First-principles data

Compound	Symmetry	Functional	Electronic density of states near the Fermi level (within about 0.4 eV) [states/eV per atom]
monoclinic Pd₅Cu₂Sb (palladium copper antimonide)	C2/m	r²SCAN	0.392